{"compound": "Ba3CuPtO6", "space_group": "C2/c", "method": "r²SCAN+U", "mean-field estimate of the ordering temperature [K]": 13, "θCW [K]": -13, "bandwidth of spin-wave excitations [meV]": 6.5, "highest magnon speed [km s⁻¹]": 5.7}
{"compound": "monoclinic C6H16Ag2Br4N2", "space_group": "P2_1/c, monoclinic", "method": "r²SCAN+rVV10", "H 1s orbital occupancy per atom": 0.6, "occupied H 1s band center relative to the valence band maximum [eV]": -5.97, "Br 4p orbital occupancy per atom": 5.6, "occupied Br 4p band center relative to the valence band maximum [eV]": -1.80}
{"compound": "hexagonal Hf3MnAl3Ge2", "space_group": "P-62m, hexagonal", "method": "r2SCAN", "maximum spin moment within an atomic sphere [Bohr magnetons]": 0.91}
{"compound": "Na3Gd(CO3)3", "space_group": "Ama2", "method": "r2SCAN", "Gd-site Vzz [×10²¹ V/m²]": -2.88, "Gd quadrupolar asymmetry parameter ηQ": 0.45, "modulus of the gadolinium nuclear quadrupole coupling e²Qq/h [MHz]": 88.3, "Gd NQR frequency ν_NQR (highest line) [MHz]": 45.6}
{"compound": "orthorhombic Fe5Rh6Cu", "space_group": "Cmmm, orthorhombic", "method": "r2SCAN", "ρ × λ (worst axis) [×10⁻¹⁶ Ω m²]": 26.1, "spin polarisation of the current [%]": 95}
{"compound": "tetragonal Ag2ZnGeTe4", "space_group": "I-42m, tetragonal", "method": "r²SCAN+rVV10", "plasma frequency ωp [eV]": 0.36, "r.m.s. Fermi speed [×10⁵ m/s]": 2.46, "min. plasma freq. [eV]": 0.35, "highest plasma frequency ωp in any direction [eV]": 0.37, "ρλ along the most favorable axis [×10⁻¹⁶ Ω m²]": 971}
{"compound": "KCo5S8", "space_group": "C2/m", "method": "r2SCAN", "single-crystal elastic constant C44 [GPa]": 49.6, "single-crystal elastic constant C55 [GPa]": 30.7, "single-crystal elastic constant C66 [GPa]": 53.0, "single-crystal elastic constant C15 [GPa]": 6.7, "single-crystal elastic constant C25 [GPa]": 7.1, "single-crystal elastic constant C35 [GPa]": 20.6}
{"compound": "Ce2Ni5Zn2", "space_group": "R-3m", "method": "r2SCAN", "μ_0M_s [T]": 0.093, "spin polarization at EF [%]": 47}
{"compound": "tetragonal Hf4VSn3", "space_group": "I4/mcm, tetragonal", "method": "r2SCAN", "plasma frequency ωp [eV]": 1.72, "r.m.s. Fermi speed [×10⁵ m/s]": 2.11, "electrical resistivity times electron MFP [×10⁻¹⁶ Ω m²]": 39.1, "min. plasma freq. [eV]": 1.19, "highest plasma frequency ωp in any direction [eV]": 2.46, "ρλ along the most favorable axis [×10⁻¹⁶ Ω m²]": 22.5}
{"compound": "hexagonal Y2PdGe3", "space_group": "P6/mmm, hexagonal", "method": "r2SCAN", "E_form [eV per atom]": -0.88}
{"compound": "SmCo2P2", "space_group": "I4/mmm", "method": "r2SCAN", "total moment (4f moments not included) [μB per formula unit]": 0.00}
{"compound": "tetragonal CrRu4Ga3", "space_group": "I4/mmm, tetragonal", "method": "r2SCAN", "Cr-site Vzz [×10²¹ V/m²]": -0.75, "Cr quadrupolar asymmetry parameter ηQ": 0.00, "modulus of the chromium nuclear quadrupole coupling e²Qq/h [MHz]": 2.71, "Cr NQR frequency ν_NQR (highest line) [MHz]": 1.35, "Ru-site Vzz [×10²¹ V/m²]": -0.88, "Ru quadrupolar asymmetry parameter ηQ": 0.01}
{"compound": "cubic Au3TaSe4", "space_group": "P-43m, cubic", "method": "HSE06", "calculated Eg (direct) [eV]": 1.77, "calculated band gap including spin-orbit coupling [eV]": 1.29, "calculated lowest direct bandgap including spin-orbit interaction [eV]": 1.53}
{"compound": "rhombohedral Y3Co8Al", "space_group": "R3m, rhombohedral", "method": "r2SCAN", "average volume of yttrium atoms by Bader partitioning [Å³]": 14.1, "average volume of cobalt atoms by Bader partitioning [Å³]": 15.2, "average volume of aluminum atoms by Bader partitioning [Å³]": 13.7}
{"compound": "rhombohedral Na3PbIn3O8", "space_group": "R-3m, rhombohedral", "method": "r2SCAN", "electron effective mass [mₑ]": 0.34}
{"compound": "SrCaN", "space_group": "C2/m", "method": "r²SCAN+rVV10", "N 2p orbital occupancy per atom": 4.9, "occupied N 2p band centre relative to EF [eV]": -1.95}
{"compound": "Au2Zn3", "space_group": "Cmcm", "method": "r2SCAN", "volume-normalized absorption cross section of a small nanosphere in water (400–700 nm) [μm²/μm³]": 14, "volume-normalized absorption cross section of a small nanosphere in water (700–1350 nm) [μm²/μm³]": 2.6}
{"compound": "tetragonal SrZnPH", "space_group": "P4/nmm, tetragonal", "method": "r2SCAN", "closest Sr–H contact distance [angstrom]": 2.45, "closest Zn–P contact distance [angstrom]": 2.48}
{"compound": "C30H18CuN2O8Re2S10", "space_group": "P-1", "method": "r²SCAN+rVV10", "mean net atomic charge of S from Bader analysis [e]": 0.32}
{"compound": "ZrTiCo2", "space_group": "P4/mmm", "method": "r2SCAN", "Zr-site Vzz [×10²¹ V/m²]": -2.52, "Zr quadrupolar asymmetry parameter ηQ": 0.00, "modulus of the zirconium nuclear quadrupole coupling e²Qq/h [MHz]": 10.7, "Zr NQR frequency ν_NQR (highest line) [MHz]": 3.22, "Ti-site Vzz [×10²¹ V/m²]": 0.51, "Ti quadrupolar asymmetry parameter ηQ": 0.00}
{"compound": "C8H34Al2N6O16P4", "space_group": "P-1", "method": "r²SCAN+rVV10", "single-crystal elastic constant C11 [GPa]": 41.5, "single-crystal elastic constant C12 [GPa]": 28.3, "single-crystal elastic constant C13 [GPa]": 30.9, "single-crystal elastic constant C22 [GPa]": 80.1, "single-crystal elastic constant C23 [GPa]": 34.9, "single-crystal elastic constant C33 [GPa]": 45.3}
{"compound": "triclinic Pd4Au2Ga", "space_group": "P1, triclinic", "method": "r2SCAN", "Ga 4p orbital occupancy per atom": 2.0, "occupied Ga 4p band centre relative to EF [eV]": -3.99}
{"compound": "rhombohedral Sr3Sb2Te2S4", "space_group": "R-3m, rhombohedral", "method": "r²SCAN+rVV10", "single-crystal elastic constant C11 [GPa]": 87.1, "single-crystal elastic constant C12 [GPa]": 23.5, "single-crystal elastic constant C13 [GPa]": 23.6, "single-crystal elastic constant C33 [GPa]": 48.9, "single-crystal elastic constant C44 [GPa]": 23.8, "single-crystal elastic constant C14 [GPa]": -10.1}
{"compound": "PrScGe", "space_group": "I4/mmm", "method": "r2SCAN", "PDOS(EF) of praseodymium 5d orbitals per eV per atom of Pr": 0.47, "PDOS(EF) of scandium 3d orbitals per eV per atom of Sc": 0.77, "PDOS(EF) of germanium 4s orbitals per eV per atom of Ge": 0.004, "PDOS(EF) of germanium 4p orbitals per eV per atom of Ge": 0.094}